Calculated properties

According to LAK + Landauer transport, the asymmetric 47° (1 -1 0)/(-1 -5 2) GB in θ-phase CuAl2 (remark: the same calculation in r2SCAN missed its lab check on pure metals' clean boundaries) has a specific resistance of 1.16 fΩ m², an electron reflection coefficient R (mean), (1 -1 0) side incidence of 49.8 %, an electron reflection coefficient R (mean), (-1 -5 2) side incidence of 52.5 % and a Landauer conductance per unit area of 0.4399 ×10¹⁵ S/m². According to DFT-r2SCAN, ZrO2 in the tetragonal P42/nmc structure with Mg replacing 6.25% of the cations, charge-balanced by vacancies on 3.12% of the O sites (Zr30Mg2O62 SQS supercell, one configuration, matched to the polar phase's (111) plane at 0% biaxial strain, own lowest-energy orientation) (remark: not checked against measurements) has an average high-frequency dielectric constant ε_∞ of 4.91. According to DFT-r2SCAN, an O atom (bonded to 2 In, 1 Ga and 1 Zn; 2.94 Å from the defect) at an O vacancy holding two H (charge +2; as one H on metal and a hydroxyl; the missing O was bonded to 2 In and 2 Zn; nearest metals In at 1.9 Å, In at 2.1 Å, Zn at 2.4 Å, Zn at 3.1 Å and Ga at 3.6 Å) in low-density a-InGaZnO4 model with ρ = 5.53 g·cm⁻³ (remark: such values missed their lab check; a learned potential made the glass; the sign means little, as η is near 1) has a nuclear quadrupole coupling constant C_Q of ¹⁷O of 2.75 MHz and an asymmetry parameter η of the electric field gradient tensor of 0.99. According to r2SCAN+rVV10, a single Mo adatom on Cu(100) with Ru in a quarter of its top layer (remark: this method missed its lab check on metal adatoms; a lower site may have been missed; the adatom is metastable, as it's lower once it enters or rearranges the surface; the slab's magnetism may be an artefact; the added element's arrangement is assumed) has an E_ads (vs. isolated atom, negative = bound) of -4.029 eV. According to HSE06 (partly with r2SCAN force constants) + T-matrix and Boltzmann transport, a Hf dopant on a B site (Hf_B) in boron nitride (F-43m) (charge state +1, free-carrier scattering neglected, defect concentration 1 × 10²⁰ cm⁻³) (remark: the same calculation in r2SCAN missed its lab check on dopants that give free carriers; from a small supercell, whose images affect the defect strongly) has an avg. phonon-defect scattering rate (ΔM only, f = 3 THz) of 7.9 ns⁻¹, an avg. phonon-defect scattering rate (ΔM only, f = 4 THz) of 62 ns⁻¹, an avg. phonon-defect scattering rate (ΔM only, f = 6 THz) of 760 ns⁻¹, an avg. phonon-defect scattering rate (ΔM only, f = 8 THz) of 120 ns⁻¹, an avg. phonon-defect scattering rate (ΔM only, f = 12 THz) of 57 ns⁻¹ and an avg. phonon-defect scattering rate (ΔM only, f = 16 THz) of 56 ns⁻¹. At the rev-vdW-DF2//r2SCAN+rVV10 level, the reaction Hf(MeCp)2Me(OMe) → Hf(MeCp)2(OMe)* + Me* (Hf(MeCp)2Me(OMe) = methoxo(methyl)bis(methylcyclopentadienyl)hafnium) at a full inhibitor layer of 3-hexyne (bound by hexyne → C6H9* + ½ H2; 3.4 per nm²), less one molecule per cell, on clean W(110) (1.48 nm² supercell) (remark: not checked against measurements) shows an energy of the adsorbed products relative to the separated reactants of 0.66 eV. According to ωB97M-V//ωB97X-D3(BJ), the NSi2H6⁻ + AlCl2 fragmentation channel in DEA to gaseous AlCl2(NSi2H6) (remark: not checked against measurements) has a reaction threshold energy from thermochemistry at 0 K of 1.87 eV. At the ωB97M-V//ωB97X-D3(BJ) level, the gas-phase dissociation Co(EtCp)H⁻ → CoH + EtCp⁻ (remark: not checked against measurements) shows a dissociation energy at 0 K of 2.53 eV.